MnSi2Bi (C2/m) | r2SCAN+rVV10 | largest atomic moment: 1.60 μB | magnetisation: 0.00 T | size of the spin polarisation at Fermi level: 0.00 %
MnScThO5 (Pc) | r2SCAN+U (remark: the magnetic order is undecided) | largest atomic moment: 3.37 μB | magnetisation: 0.47 T | lead of parallel spins over the best other order: 0.0 meV per magnetic atom
InRhVO6 (Cmcm) | r²SCAN (remark: the magnetic order is undecided) | largest atomic moment: 0.40 μB | magnetisation: 0.04 T | size of the spin polarisation at Fermi level: 47 % | lead of parallel spins over the best other order: 0.0 meV per magnetic atom
FeSeF7 (R-3m) | r2SCAN+U+rVV10 | largest atomic moment: 3.80 μB | magnetisation: 0.00 T | lead of parallel spins over the best other order: -1 meV per magnetic atom
Fe3GaO6 (P21/c) | r2SCAN+U | largest atomic moment: 3.91 μB | magnetisation: 0.00 T | lead of parallel spins over the best other order: -237 meV per magnetic atom
Sc4B (P-6m2) | r²SCAN (remark: the magnetic order is undecided) | largest atomic moment: 0.46 μB | magnetisation: 0.27 T | size of the spin polarisation at Fermi level: 13 % | lead of parallel spins over the best other order: 0.0 meV per magnetic atom
CuFeSc2O5 (P63/mmc) | r2SCAN+U | largest atomic moment: 3.79 μB | magnetisation: 0.00 T | lead of parallel spins over the best other order: -233 meV per magnetic atom
AcFe4Al8 (I4/mmm) | r²SCAN | largest atomic moment: 2.30 μB | magnetisation: 0.00 T | size of the spin polarisation at Fermi level: 0.00 % | lead of parallel spins over the best other order: -14 meV per magnetic atom
CoGaVO4 (Imma) | r2SCAN+U | largest atomic moment: 2.50 μB | magnetisation: 0.16 T | lead of parallel spins over the best other order: -30 meV per magnetic atom
Cs4Na2Cu5AlF24 (P-1) | r2SCAN+U | largest atomic moment: 1.22 μB | magnetisation: 0.04 T | lead of parallel spins over the best other order: -77 meV per magnetic atom
V2W2O9 (R-3c) | r²SCAN (remark: the magnetic order is undecided) | largest atomic moment: 1.34 μB | magnetisation: 0.34 T | lead of parallel spins over the best other order: 3 meV per magnetic atom
Al2RuO6 (P-31m) | r²SCAN | largest atomic moment: 1.17 μB | magnetisation: 0.28 T | size of the spin polarisation at Fermi level: 100 % | lead of parallel spins over the best other order: 21 meV per magnetic atom
MgMoO3 (Cc) | r2SCAN+U | largest atomic moment: 1.08 μB | magnetisation: 0.00 T | lead of parallel spins over the best other order: -3 meV per magnetic atom
Au2RuO5 (Cmmm) | r²SCAN | largest atomic moment: 0.58 μB | magnetisation: 0.00 T | lead of parallel spins over the best other order: -46 meV per magnetic atom
MnGeS3 (P-1) | r2SCAN+rVV10 | largest atomic moment: 4.25 μB | magnetisation: 0.00 T | lead of parallel spins over the best other order: -29 meV per magnetic atom
Mn2Cu3Al (R-3m) | r²SCAN | largest atomic moment: 4.09 μB | magnetisation: 0.00 T | size of the spin polarisation at Fermi level: 0.00 % | lead of parallel spins over the best other order: -205 meV per magnetic atom [lab value: Mn2Cu3Al (cubic, Fd-3m): ordered moment 4.5 μB (for Mn, 4.2 K)]
Pd2O3 (Cmmm) | r²SCAN (remark: the magnetic order is undecided) | largest atomic moment: 0.20 μB | magnetisation: 0.03 T | size of the spin polarisation at Fermi level: 31 % | lead of parallel spins over the best other order: 0.9 meV per magnetic atom
ScCoIn2 (Fm-3m) | r²SCAN | largest atomic moment: 1.66 μB | magnetisation: 0.00 T | size of the spin polarisation at Fermi level: 0.00 % | lead of parallel spins over the best other order: -103 meV per magnetic atom
ScMo(BO3)2 (C2/c) | r²SCAN | largest atomic moment: 1.76 μB | magnetisation: 0.00 T | lead of parallel spins over the best other order: -18 meV per magnetic atom
Ti3S4F (P21/c) | r2SCAN+rVV10 | largest atomic moment: 0.74 μB | magnetisation: 0.00 T | lead of parallel spins over the best other order: -10 meV per magnetic atom
In3CrO6 (R-3) | r2SCAN+U (remark: the magnetic order is undecided) | largest atomic moment: 2.48 μB | magnetisation: 0.00 T | lead of parallel spins over the best other order: -2 meV per magnetic atom
FeO2 (P42/mnm) | r²SCAN | largest atomic moment: 2.93 μB | magnetisation: 0.00 T | lead of parallel spins over the best other order: -198.3 meV per magnetic atom
KNaTi2Te4 (P2/c) | r²SCAN (remark: the magnetic order is undecided) | largest atomic moment: 0.94 μB | magnetisation: 0.10 T
V2OS3 (C2/m) | r2SCAN+rVV10 (remark: the magnetic order is undecided) | largest atomic moment: 1.05 μB | magnetisation: 0.24 T | size of the spin polarisation at Fermi level: 54 % | lead of parallel spins over the best other order: 3 meV per magnetic atom
NaTi(CN2)2 (Pbcn) | r²SCAN | largest atomic moment: 0.68 μB | magnetisation: 0.12 T | lead of parallel spins over the best other order: 9 meV per magnetic atom
Cu3NiO5 (P-1) | r2SCAN+U | largest atomic moment: 1.40 μB | magnetisation: 0.00 T | size of the spin polarisation at Fermi level: 0.00 % | lead of parallel spins over the best other order: -23 meV per magnetic atom
CuTaTe3 (P2/m) | r²SCAN | largest atomic moment: 0.45 μB | magnetisation: 0.00 T | size of the spin polarisation at Fermi level: 0.00 % | lead of parallel spins over the best other order: -28.9 meV per magnetic atom
KLaNiN2 (R-3m) | r²SCAN | largest atomic moment: 1.11 μB | magnetisation: 0.00 T | lead of parallel spins over the best other order: -10 meV per magnetic atom
Cu2TaO4 (P21/c) | r2SCAN+rVV10 | largest atomic moment: 0.63 μB | magnetisation: 0.00 T | lead of parallel spins over the best other order: -15 meV per magnetic atom
Mn2VS4 (Imma) | r2SCAN+rVV10 | largest atomic moment: 4.05 μB | magnetisation: 0.54 T | size of the spin polarisation at Fermi level: 100 % | lead of parallel spins over the best other order: -6 meV per magnetic atom
Ti2MnNiGe2 (Pmn21) | r2SCAN+rVV10 | largest atomic moment: 3.03 μB | magnetisation: 0.00 T | size of the spin polarisation at Fermi level: 0.00 % | lead of parallel spins over the best other order: -33 meV per magnetic atom
Na3CaW4N8 (R3m) | r²SCAN (remark: the magnetic order is undecided) | largest atomic moment: 0.11 μB | magnetisation: 0.06 T | size of the spin polarisation at Fermi level: 49 % | lead of parallel spins over the best other order: 3 meV per magnetic atom